Calculated properties

| compound | space group | case | theory | remark | energy of substitution [eV] |
|---|---|---|---|---|---|
| Ga4AlP5 | Cm | Si substituting for P (site 4 of 5), 1 in 15 | SCAN | doubtful: it includes the strain energy of another functional's geometry | 2.68 |
| tin monocarbide | P6$_3$mc, hexagonal | gallium substituting for tin (GaSn) (site 2 of 2), site fraction 1/16 | DFT-LDA | doubtful: it includes the strain energy of another functional's geometry | 0.29 |
| rhombohedral C3S | - | sulfur substituting for oxygen (SO) (site 1 of 9), site fraction 1/15 | SevenNet-l3i5 (machine-learned potential) | - | 3.32 |
| Cu$_3$AsSe$_4$ | I$\bar{4}$2m, tetragonal | silicon substituting for arsenic (SiAs), site fraction 1/4 | PET-MAD-S 1.6 (machine-learned potential) | - | -1.42 |
| CuPt-ordered InP$_{0.5}$As$_{0.5}$ | - | tin substituting for indium (SnIn) (next to 3 As and 1 P), site fraction 1/14 | PBE+D3 | doubtful: it includes the strain energy of another functional's geometry | 0.45 |
| Y$_3$InN$_4$ (yttrium indium nitride) | R$\bar{3}$m, rhombohedral | cadmium substituting for yttrium (CdY) (site 1 of 2), site fraction 1/12 | LAK | doubtful: it includes the strain energy of another functional's geometry | 5.53 |
| γ-Ag$_5$Zn$_8$ | - | aluminum substituting for zinc (AlZn) (12-fold site), site fraction 1/16 | DFT-LDA | doubtful: it includes the strain energy of another functional's geometry | -0.21 |
| Li-Pt-Pb compound Li$_6$PtPb$_2$ | P$\bar{6}$2m, hexagonal | tin substituting for lead (SnPb), site fraction 1/6 | MACE-MPA-0 (machine-learned potential) | - | -0.29 |
| Mg2GeSiN4 | P21 | S substituting for N (site 4 of 4), 1 in 16 | MACE-MPA-0 (machine-learned potential) | - | 1.64 |
| Ge2SbGaTe5 | P3m1 | Si substituting for Sb, 1 in 4 | DFT (r2SCAN) | doubtful: it includes the strain energy of another functional's geometry | 0.59 |
| BaPbTi$_2$O$_6$ (barium lead titanium oxide) | I4mm, tetragonal | fluorine substituting for oxygen (FO) (next to 1 Ti), site fraction 1/18 | DFT (PBE) | - | -0.19 |
| Zr$_3$Si$_3$N$_8$ | R3, rhombohedral | carbon substituting for nitrogen (CN) (next to 3 Si), site fraction 1/16 | MACE-MPA-0 (machine-learned potential) | - | 1.81 |
| La-Pd-In compound LaPd$_2$In | P6$_3$/mmc, hexagonal | tin substituting for indium (SnIn), site fraction 1/8 | MACE-MPA-0 (machine-learned potential) | - | -0.28 |
| w-boron nitride | P6$_3$mc, hexagonal | carbon substituting for nitrogen (CN), site fraction 1/18 | DFT (r2SCAN) | - | 4.65 |
| Zr3Co2Ni2Si5 | Pmm2 | Ru substituting for Co (next to 6 Si and 2 Zr), 1 in 4 | DFT (r2SCAN) | - | -0.41 |
| TiCrC2 | R-3m | N substituting for C, 1 in 14 | SevenNet-l3i5 (machine-learned potential) | - | -1.55 |
| NiAs-type magnesium telluride | - | selenium substituting for tellurium (SeTe), site fraction 1/24 | DFT (r2SCAN) | - | -0.66 |
| hexagonal close-packed metallic lithium | - | cadmium at a substitutional site (CdLi), site fraction 1/48 | BLYP | - | -1.04 |
| hafnium(IV) silicate | P2$_1$, monoclinic | iron substituting for silicon (FeSi) (site 1 of 2), site fraction 1/4 | DFT (PBEsol) | doubtful | 6.06 |
| ordered Ga$_{0.5}$Al$_{0.5}$N | P3m1, trigonal | oxygen substituting for nitrogen (ON) (next to 3 Al and 1 Ga), site fraction 1/18 | DFT (r2SCAN) | doubtful: it includes the strain energy of another functional's geometry | -0.05 |
| Cu2Cd3Sn3O8 | C2 | Al substituting for Sn (site 2 of 2), 1 in 6 | PBE+D3(BJ) | doubtful: it includes the strain energy of another functional's geometry | -2.54 |
| SnSi$_2$Ge$_3$ | Cm, monoclinic | phosphorus substituting for germanium (PGe) (site 6 of 6), site fraction 1/18 | MACE-MPA-0 (machine-learned potential) | - | 0.04 |
| ordered Ge$_{0.4}$Si$_{0.6}$ | Cm, monoclinic | arsenic substituting for silicon (AsSi) (site 4 of 6), site fraction 1/18 | DFT (PBE) | - | 0.57 |
| WMoSSe3 | P3m1 | P substituting for Se (site 3 of 3), under -2% of biaxial strain in the (0001) plane, 1 in 12 | vdW-DF-C09 | - | 1.14 |